pyr-FeF₃, neutral Fe vacancy (V(Fe)), in the iron-rich limit | r2SCAN+U | E_form 12.59 eV
Cd₃ZnS₄ (space group Pmn2₁) | hybrid DFT (HSE06) | volume per atom 24.0 Å³/atom
Ho₂IrGa₃ (space group Cm), neutral Ga vacancy (V(Ga)), in the gallium-rich limit | DFT (r2SCAN) | E_form 1.66 eV
MgHf₂ (space group I4/mmm) | DFT (r2SCAN) | magnetization M 0.00 μ_B/atom
Pt₁₇GeO₃₆ (space group P3̄m1) | optB86b-vdW | calculated E_gap 1.30 eV
Sr2ZnTeO6 (space group C2/m) | HSE06 with spin-orbit coupling where it matters, over all directions | electron band mass 0.35 mₑ
Co₈N (space group Fm3̄m) | DFT (r2SCAN) | volume per atom 10.2 Å³/atom
NaTlS₃ (space group Cmc2₁) | HSE06 with spin-orbit coupling | calculated E_gap 1.66 eV
YCrGeO₅ (space group Pbam) | hybrid DFT (HSE06) | magnetization M 0.00 μ_B/atom
A15 V₃Pt (space group Pm3̄n) | DFT (r2SCAN) | density 10.48 g/cm^3 | signed distance to the hull of all other phases (positive above) -22 meV per atom | atomization energy per atom 5.42 eV atom⁻¹ | D(EF) 1.03 per eV per atom
ZnInAsTe (space group Pmn2₁) | DFT (r2SCAN) | formation energy -0.47 eV atom⁻¹
(023)-oriented BaGa₂Te₂Se₂ surface (space group Cccm) | r2SCAN+rVV10 (remark: may be polar) | E_surf 0.46 J m⁻²
δ′-SrSiO3 (space group P21/c) | DD-RSH-CAM | calculated DD-RSH-CAM band gap 8.83 eV
(010)-oriented WMo surface (space group Cmmm) | DFT (PBEsol) | WF 4.76 eV
D022 TiAl3 (space group I4/mmm), interstitial N | DFT (r2SCAN) | binding energy Eb of one inserted N atom 0.91 eV | lattice volume expansion due to a single nitrogen interstitial 4.1 Å³ | change in the cell's net magnetic moment due to a single nitrogen interstitial 0.00 μ_B
KBaAsO4 (space group Pnma) | DFT (r2SCAN) | density 4.43 g/cm^3 | signed distance to the hull of all other phases (positive above) -21 meV per atom | atomization energy per atom 4.75 eV atom⁻¹